Relaxed structures from a DFT study of Si on Ga's site at the Ga core of the 30° Shockley partial in GaSb (F-43m)

They can include metastable forms and reference structures, such as a clean host or a free molecule. Learned potentials proposed many of the starting structures, and made any amorphous part.

The defect in the perfect supercell (Ga287Sb288Si), relaxed in r2SCAN:
576
Lattice="22.5373 -21.2484 0 22.5373 21.2484 0 0 0 17.3492" pbc="T T T"
Sb 22.539 -18.59 0
Ga 25.044 -17.705 0
Sb 17.53 -15.052 -0.001
Sb 25.043 -15.05 -0.001
Ga 20.033 -14.166 0
Ga 27.547 -14.165 0
Sb 12.521 -11.511 0
Sb 20.034 -11.51 -0.001
Sb 27.547 -11.509 -0.001
Ga 15.025 -10.625 0
Ga 22.537 -10.623 0
Ga 30.05 -10.625 0.003
Sb 15.025 -7.969 0
Sb 22.538 -7.968 -0.001
Ga 10.016 -7.084 0.001
Ga 17.529 -7.083 0
Ga 25.041 -7.081 0
Ga 32.563 -7.064 0.022
Sb 10.017 -4.429 0.001
Sb 17.528 -4.428 0
Sb 25.038 -4.426 0
Sb 32.54 -4.417 0.002
Sb 40.076 -4.416 0.011
Ga 35.044 -3.556 0.022
Ga 5.011 -3.541 0.002
Ga 12.52 -3.544 0.001
Ga 20.031 -3.54 0.001
Ga 27.539 -3.537 0.002
Sb 5.009 -0.886 0.001
Sb 12.52 -0.888 0.001
Sb 20.031 -0.885 0.001
Sb 27.541 -0.883 0
Sb 42.574 -0.881 0.001
Ga 0.005 0.004 0.001
Ga 7.513 -0.002 0.001
Ga 15.023 -0.003 0.001
Ga 22.534 0.001 0.001
Ga 30.043 0.004 0.002
Ga 37.564 0 0.003
Sb 7.512 2.654 0
Sb 15.024 2.653 0.002
Sb 22.535 2.657 0.002
Sb 30.048 2.658 0.001
Sb 37.562 2.654 -0.001
Ga 10.015 3.536 0.001
Ga 17.527 3.538 0.003
Ga 25.039 3.543 0.002
Ga 32.552 3.54 0
Ga 40.067 3.541 0
Sb 10.014 6.194 0.001
Sb 17.529 6.196 0.004
Sb 25.041 6.198 0.002
Sb 32.554 6.196 0
Ga 12.518 7.067 0.003
Ga 20.034 7.08 0.003
Ga 27.544 7.084 0.002
Ga 35.057 7.082 0.001
Sb 12.514 9.726 0.011
Sb 20.037 9.736 0.004
Sb 27.545 9.739 0.002
Ga 22.541 10.624 0.003
Ga 30.05 10.623 0.001
Sb 22.539 13.28 0.004
Sb 30.049 13.278 0.001
Ga 25.044 14.167 0.004
Sb 25.044 16.822 0.002
Ga 20.048 17.715 0.003
Ga 21.288 -17.704 2.169
Sb 28.796 -15.053 2.169
Sb 21.287 -15.05 2.168
Ga 16.277 -14.166 2.168
Ga 23.791 -14.164 2.169
Sb 16.277 -11.511 2.168
Sb 23.791 -11.509 2.167
Sb 31.297 -11.514 2.171
Ga 11.268 -10.625 2.169
Ga 18.781 -10.624 2.168
Ga 26.294 -10.623 2.168
Sb 11.268 -7.97 2.17
Sb 18.782 -7.969 2.168
Sb 26.301 -7.967 2.164
Sb 33.798 -7.975 2.18
Ga 13.772 -7.084 2.17
Ga 21.285 -7.081 2.169
Ga 28.806 -7.08 2.165
Ga 36.284 -7.064 2.176
Sb 6.261 -4.428 2.17
Sb 13.772 -4.429 2.169
Sb 21.283 -4.426 2.169
Sb 28.793 -4.425 2.168
Sb 36.314 -4.417 2.181
Ga 8.765 -3.543 2.17
Ga 16.276 -3.543 2.17
Ga 23.785 -3.539 2.17
Ga 31.291 -3.533 2.179
Ga 38.819 -3.531 2.179
Sb 1.254 -0.884 2.169
Sb 8.765 -0.887 2.169
Sb 16.276 -0.887 2.17
Sb 23.786 -0.884 2.17
Sb 31.299 -0.881 2.168
Sb 38.817 -0.879 2.171
Ga 3.758 0 2.17
Ga 11.268 -0.003 2.17
Ga 18.778 0 2.171
Ga 26.289 0.003 2.171
Ga 33.806 -0.009 2.165
Ga 41.323 0.005 2.171
Sb 33.808 2.649 2.164
Sb 3.756 2.655 2.169
Sb 11.268 2.654 2.17
Sb 18.779 2.656 2.171
Sb 26.291 2.658 2.17
Sb 41.32 2.659 2.169
Ga 6.26 3.539 2.17
Ga 13.771 3.537 2.171
Ga 21.283 3.542 2.171
Ga 28.794 3.544 2.17
Ga 36.31 3.541 2.168
Sb 13.771 6.194 2.172
Sb 21.285 6.197 2.172
Sb 28.796 6.199 2.17
Sb 36.31 6.196 2.168
Ga 8.762 7.078 2.171
Ga 16.27 7.09 2.165
Ga 23.788 7.083 2.171
Ga 31.301 7.082 2.169
Sb 23.789 9.739 2.172
Sb 31.302 9.737 2.17
Sb 16.272 9.754 2.165
Ga 11.261 10.617 2.179
Ga 18.781 10.624 2.169
Ga 26.294 10.625 2.171
Sb 18.765 13.28 2.165
Sb 26.293 13.28 2.171
Ga 21.277 14.169 2.165
Ga 28.798 14.165 2.171
Sb 21.288 16.824 2.172
Ga 23.794 17.709 2.171
Sb 22.539 -18.591 4.338
Ga 25.042 -17.706 4.338
Sb 25.041 -15.051 4.337
Sb 17.53 -15.049 4.337
Ga 20.034 -14.164 4.337
Ga 27.544 -14.167 4.338
Sb 12.521 -11.511 4.337
Sb 20.034 -11.509 4.336
Sb 27.543 -11.511 4.337
Ga 15.025 -10.625 4.337
Ga 22.538 -10.623 4.337
Ga 30.045 -10.625 4.34
Sb 15.026 -7.969 4.337
Sb 22.54 -7.968 4.335
Sb 30.046 -7.969 4.338
Ga 10.015 -7.084 4.339
Ga 17.53 -7.083 4.338
Ga 25.044 -7.081 4.335
Ga 32.543 -7.077 4.347
Sb 10.017 -4.429 4.338
Sb 17.528 -4.428 4.338
Sb 25.039 -4.426 4.337
Sb 32.55 -4.424 4.34
Sb 40.07 -4.423 4.342
Ga 5.01 -3.542 4.339
Ga 12.52 -3.543 4.338
Ga 20.03 -3.54 4.339
Ga 27.54 -3.538 4.339
Ga 35.05 -3.533 4.348
Sb 5.009 -0.887 4.338
Sb 12.52 -0.887 4.338
Sb 20.031 -0.883 4.339
Sb 27.543 -0.884 4.337
Sb 35.058 -0.881 4.339
Sb 42.573 -0.882 4.339
Ga 0.003 0.003 4.339
Ga 7.513 -0.002 4.338
Ga 15.023 -0.002 4.339
Ga 22.534 0.002 4.339
Ga 30.045 0.004 4.339
Ga 37.562 0.006 4.34
Sb 7.512 2.654 4.338
Sb 15.024 2.654 4.339
Sb 22.535 2.657 4.34
Sb 30.048 2.658 4.337
Sb 37.563 2.659 4.337
Ga 10.015 3.537 4.339
Ga 17.524 3.546 4.338
Ga 25.038 3.543 4.34
Ga 32.554 3.538 4.335
Ga 40.068 3.544 4.338
Sb 10.014 6.193 4.339
Sb 17.524 6.205 4.336
Sb 25.04 6.199 4.34
Sb 32.555 6.194 4.336
Ga 12.517 7.077 4.34
Ga 20.03 7.084 4.339
Ga 27.544 7.084 4.34
Ga 35.058 7.082 4.337
Sb 12.518 9.734 4.342
Sb 20.03 9.741 4.339
Sb 27.544 9.739 4.34
Ga 15.018 10.625 4.34
Ga 22.535 10.626 4.339
Ga 30.049 10.623 4.339
Sb 15.024 13.28 4.33
Sb 22.529 13.281 4.336
Sb 30.048 13.278 4.34
Ga 17.526 14.171 4.34
Ga 25.036 14.167 4.338
Sb 25.042 16.822 4.339
Ga 20.037 17.713 4.34
Ga 21.287 -17.705 6.507
Sb 28.796 -15.053 6.506
Sb 21.286 -15.05 6.505
Ga 16.278 -14.164 6.506
Ga 23.789 -14.165 6.506
Sb 16.278 -11.509 6.505
Sb 23.789 -11.509 6.505
Sb 31.298 -11.513 6.506
Ga 11.269 -10.626 6.506
Ga 18.782 -10.623 6.506
Ga 26.291 -10.624 6.506
Ga 33.799 -10.626 6.508
Sb 11.269 -7.97 6.506
Sb 18.784 -7.968 6.505
Sb 26.291 -7.968 6.505
Sb 33.804 -7.971 6.506
Ga 13.773 -7.084 6.506
Ga 21.288 -7.082 6.506
Ga 28.791 -7.08 6.506
Ga 36.303 -7.078 6.508
Sb 6.261 -4.429 6.507
Sb 13.773 -4.428 6.506
Sb 21.284 -4.426 6.506
Sb 28.793 -4.425 6.506
Sb 36.312 -4.424 6.506
Ga 8.765 -3.543 6.507
Ga 16.276 -3.542 6.507
Ga 23.786 -3.54 6.506
Ga 31.293 -3.535 6.507
Ga 38.814 -3.534 6.508
Sb 1.254 -0.884 6.506
Sb 8.764 -0.888 6.506
Sb 16.276 -0.886 6.506
Sb 23.788 -0.884 6.506
Sb 31.299 -0.882 6.506
Sb 38.816 -0.881 6.506
Ga 3.758 0 6.507
Ga 11.268 -0.003 6.507
Ga 18.777 0.005 6.508
Ga 26.29 0.002 6.507
Ga 33.801 0.006 6.507
Ga 41.321 0.005 6.507
Sb 3.756 2.655 6.506
Sb 11.268 2.653 6.507
Sb 18.777 2.663 6.508
Sb 26.292 2.657 6.507
Sb 33.806 2.659 6.506
Sb 41.32 2.659 6.506
Ga 6.26 3.539 6.507
Ga 13.77 3.538 6.508
Ga 21.282 3.544 6.508
Ga 28.795 3.544 6.507
Ga 36.31 3.544 6.506
Sb 13.771 6.195 6.507
Sb 21.282 6.2 6.508
Sb 28.797 6.198 6.507
Sb 36.311 6.199 6.506
Ga 8.761 7.079 6.507
Ga 16.273 7.084 6.508
Ga 23.786 7.085 6.508
Ga 31.302 7.079 6.507
Sb 16.274 9.742 6.507
Sb 23.786 9.741 6.508
Sb 31.303 9.735 6.506
Ga 18.778 10.626 6.509
Ga 26.291 10.625 6.508
Sb 18.777 13.281 6.508
Sb 26.286 13.28 6.508
Ga 21.283 14.169 6.508
Ga 28.793 14.164 6.508
Sb 21.287 16.823 6.507
Ga 23.791 17.709 6.508
Sb 22.538 -18.591 8.675
Ga 25.042 -17.707 8.675
Sb 25.041 -15.051 8.675
Sb 17.53 -15.049 8.674
Ga 20.034 -14.164 8.675
Ga 27.544 -14.167 8.675
Sb 12.522 -11.511 8.675
Sb 20.034 -11.509 8.675
Sb 27.543 -11.511 8.674
Ga 15.025 -10.625 8.675
Ga 22.537 -10.623 8.675
Ga 30.044 -10.625 8.673
Sb 15.026 -7.969 8.674
Sb 22.54 -7.968 8.676
Sb 30.045 -7.969 8.673
Ga 10.016 -7.084 8.675
Ga 17.53 -7.083 8.675
Ga 25.043 -7.081 8.678
Ga 32.542 -7.077 8.666
Sb 10.017 -4.429 8.675
Sb 17.529 -4.428 8.674
Sb 25.038 -4.426 8.675
Sb 32.549 -4.423 8.672
Sb 40.069 -4.423 8.673
Ga 5.01 -3.542 8.676
Ga 12.521 -3.543 8.676
Ga 20.031 -3.54 8.675
Ga 27.539 -3.538 8.674
Ga 35.049 -3.532 8.665
Sb 5.008 -0.887 8.675
Sb 12.52 -0.887 8.675
Sb 20.031 -0.884 8.674
Sb 27.543 -0.884 8.675
Sb 35.058 -0.881 8.673
Sb 42.573 -0.882 8.674
Ga 0.003 0.003 8.675
Ga 7.512 -0.002 8.676
Ga 15.024 -0.002 8.676
Ga 22.534 0.002 8.675
Ga 30.045 0.005 8.675
Ga 37.562 0.006 8.673
Sb 7.511 2.654 8.675
Sb 15.024 2.655 8.675
Sb 22.535 2.657 8.675
Sb 30.048 2.658 8.675
Sb 37.563 2.659 8.674
Ga 10.015 3.537 8.676
Ga 17.524 3.547 8.679
Ga 25.039 3.543 8.675
Ga 32.553 3.539 8.678
Ga 40.067 3.545 8.675
Sb 10.014 6.194 8.674
Sb 17.523 6.207 8.681
Sb 25.04 6.199 8.675
Sb 32.555 6.194 8.676
Ga 12.516 7.078 8.675
Ga 20.029 7.085 8.678
Ga 27.544 7.084 8.676
Ga 35.058 7.082 8.676
Sb 12.518 9.735 8.673
Sb 20.029 9.741 8.677
Sb 27.545 9.739 8.675
Ga 15.018 10.625 8.676
Ga 22.534 10.627 8.678
Ga 30.05 10.622 8.675
Sb 15.024 13.281 8.686
Sb 22.527 13.282 8.681
Sb 30.049 13.278 8.674
Ga 17.526 14.172 8.677
Ga 25.035 14.166 8.679
Sb 25.042 16.822 8.675
Ga 20.037 17.713 8.675
Ga 21.287 -17.704 10.844
Sb 28.795 -15.053 10.843
Sb 21.286 -15.05 10.843
Ga 16.277 -14.165 10.844
Ga 23.79 -14.164 10.844
Sb 16.278 -11.51 10.843
Sb 23.79 -11.509 10.843
Sb 31.296 -11.514 10.841
Ga 11.269 -10.625 10.844
Ga 18.781 -10.624 10.844
Ga 26.293 -10.623 10.844
Sb 11.269 -7.97 10.843
Sb 18.782 -7.969 10.843
Sb 26.3 -7.968 10.846
Sb 33.797 -7.975 10.831
Ga 13.773 -7.084 10.843
Ga 21.285 -7.082 10.844
Ga 28.804 -7.079 10.847
Ga 36.282 -7.062 10.841
Sb 6.261 -4.428 10.844
Sb 13.773 -4.429 10.844
Sb 21.283 -4.426 10.843
Sb 28.792 -4.425 10.843
Sb 36.313 -4.416 10.831
Ga 8.765 -3.543 10.844
Ga 16.276 -3.543 10.844
Ga 23.786 -3.539 10.844
Ga 31.29 -3.533 10.834
Ga 38.819 -3.531 10.837
Sb 1.253 -0.885 10.844
Sb 8.764 -0.887 10.844
Sb 16.276 -0.887 10.843
Sb 23.787 -0.884 10.843
Sb 31.299 -0.881 10.843
Sb 38.817 -0.879 10.841
Ga 3.757 0 10.844
Ga 11.268 -0.002 10.844
Ga 18.779 0 10.844
Ga 26.289 0.003 10.843
Ga 33.805 -0.008 10.848
Ga 41.322 0.005 10.843
Sb 33.808 2.65 10.847
Sb 3.756 2.655 10.844
Sb 11.268 2.654 10.844
Sb 18.78 2.657 10.843
Sb 26.291 2.658 10.844
Sb 41.32 2.659 10.843
Ga 6.26 3.539 10.844
Ga 13.771 3.537 10.845
Ga 21.283 3.542 10.845
Ga 28.795 3.544 10.844
Ga 36.31 3.541 10.844
Sb 13.771 6.194 10.842
Sb 21.284 6.198 10.844
Sb 28.797 6.198 10.844
Sb 36.311 6.196 10.844
Ga 8.761 7.078 10.843
Ga 23.788 7.083 10.845
Ga 31.301 7.082 10.844
Sb 23.789 9.739 10.844
Sb 31.302 9.737 10.844
Ga 11.26 10.617 10.837
Ga 18.78 10.625 10.849
Ga 26.293 10.625 10.845
Sb 26.293 13.28 10.844
Ga 28.798 14.165 10.844
Sb 21.288 16.824 10.842
Ga 23.793 17.709 10.845
Ga 16.269 7.091 10.853
Sb 16.27 9.756 10.852
Sb 18.763 13.281 10.852
Ga 21.275 14.169 10.853
Sb 22.539 -18.59 13.012
Ga 25.043 -17.705 13.013
Sb 17.53 -15.052 13.012
Sb 25.042 -15.05 13.012
Ga 20.033 -14.165 13.012
Ga 27.546 -14.165 13.013
Sb 12.521 -11.511 13.012
Sb 20.034 -11.51 13.012
Sb 27.546 -11.509 13.012
Ga 15.025 -10.625 13.012
Ga 22.537 -10.623 13.012
Ga 30.049 -10.625 13.01
Sb 15.025 -7.97 13.012
Sb 22.538 -7.968 13.012
Sb 30.061 -7.97 13.021
Ga 10.016 -7.084 13.013
Ga 17.529 -7.083 13.012
Ga 25.041 -7.081 13.012
Ga 32.561 -7.063 12.991
Sb 10.017 -4.429 13.012
Sb 17.528 -4.428 13.012
Sb 25.038 -4.426 13.012
Sb 32.539 -4.416 13.009
Sb 40.076 -4.415 13.004
Ga 35.042 -3.555 12.991
Ga 5.011 -3.541 13.013
Ga 12.52 -3.544 13.013
Ga 20.031 -3.54 13.012
Ga 27.539 -3.537 13.011
Sb 5.009 -0.886 13.012
Sb 12.52 -0.888 13.012
Sb 20.031 -0.885 13.012
Sb 27.541 -0.883 13.012
Sb 35.064 -0.896 13.021
Sb 42.573 -0.88 13.012
Ga 0.004 0.004 13.014
Ga 7.513 -0.002 13.013
Ga 15.024 -0.003 13.013
Ga 22.534 0.001 13.013
Ga 30.043 0.004 13.011
Ga 37.563 0.001 13.01
Sb 7.511 2.654 13.012
Sb 15.024 2.653 13.012
Sb 22.535 2.657 13.013
Sb 30.048 2.658 13.012
Sb 37.562 2.655 13.013
Ga 10.015 3.536 13.014
Ga 17.527 3.539 13.013
Ga 25.039 3.543 13.013
Ga 32.553 3.54 13.012
Ga 40.067 3.542 13.013
Sb 10.013 6.193 13.011
Sb 17.529 6.196 13.012
Sb 25.041 6.198 13.013
Sb 32.554 6.195 13.012
Ga 12.517 7.066 13.013
Ga 20.034 7.08 13.015
Ga 27.544 7.083 13.013
Ga 35.058 7.082 13.012
Sb 12.513 9.726 13.004
Sb 20.036 9.737 13.012
Sb 27.545 9.739 13.013
Ga 15.009 10.607 13.037
Ga 22.54 10.624 13.015
Ga 30.05 10.623 13.013
Sb 15.009 13.292 13.037
Sb 22.539 13.28 13.012
Sb 30.049 13.279 13.012
Ga 17.541 14.186 13.037
Ga 25.044 14.167 13.013
Sb 25.044 16.822 13.012
Ga 20.048 17.716 13.013
Ga 21.284 -17.709 15.182
Sb 21.285 -15.053 15.18
Sb 28.803 -15.045 15.18
Ga 16.277 -14.166 15.181
Ga 23.789 -14.166 15.181
Sb 16.277 -11.511 15.18
Sb 23.789 -11.51 15.18
Sb 31.308 -11.496 15.18
Ga 11.268 -10.625 15.181
Ga 18.781 -10.624 15.181
Ga 26.292 -10.624 15.181
Sb 11.268 -7.97 15.181
Sb 18.782 -7.969 15.18
Sb 26.295 -7.968 15.18
Sb 33.832 -7.96 15.178
Ga 13.772 -7.084 15.181
Ga 21.285 -7.082 15.181
Ga 28.796 -7.078 15.181
Si 36.307 -7.08 15.184
Sb 36.311 -4.455 15.179
Sb 6.261 -4.428 15.181
Sb 13.773 -4.429 15.181
Sb 21.283 -4.426 15.18
Sb 28.79 -4.424 15.18
Ga 38.84 -3.554 15.183
Ga 8.765 -3.543 15.181
Ga 16.276 -3.543 15.181
Ga 23.785 -3.539 15.181
Ga 31.288 -3.532 15.182
Sb 1.255 -0.882 15.181
Sb 8.764 -0.888 15.181
Sb 16.276 -0.887 15.181
Sb 23.786 -0.884 15.181
Sb 31.297 -0.88 15.181
Sb 38.804 -0.896 15.18
Ga 3.76 0.003 15.182
Ga 11.268 -0.004 15.182
Ga 18.779 0 15.182
Ga 26.288 0.003 15.181
Ga 33.801 -0.001 15.181
Ga 41.316 -0.007 15.182
Sb 3.759 2.659 15.18
Sb 11.267 2.652 15.181
Sb 18.779 2.657 15.182
Sb 26.291 2.658 15.181
Sb 33.807 2.654 15.18
Sb 41.316 2.65 15.18
Ga 6.264 3.545 15.182
Ga 13.771 3.534 15.182
Ga 21.283 3.541 15.182
Ga 28.794 3.543 15.182
Ga 36.31 3.542 15.181
Sb 13.772 6.191 15.182
Sb 21.285 6.197 15.182
Sb 28.797 6.198 15.181
Sb 36.31 6.197 15.18
Ga 8.771 7.088 15.182
Ga 16.276 7.068 15.184
Ga 23.789 7.083 15.183
Ga 31.301 7.082 15.181
Sb 16.287 9.727 15.183
Sb 23.791 9.738 15.182
Sb 31.302 9.737 15.181
Ga 11.29 10.604 15.183
Ga 18.79 10.618 15.184
Ga 26.295 10.625 15.182
Sb 18.795 13.275 15.183
Sb 26.293 13.28 15.182
Ga 21.3 14.171 15.184
Ga 28.798 14.165 15.182
Sb 21.291 16.825 15.182
Ga 23.797 17.711 15.182
Sb 30.064 -7.969 17.339
Sb 35.064 -0.898 17.339
Ga 15.011 10.605 17.332
Sb 15.012 13.29 17.328
Ga 17.543 14.185 17.332
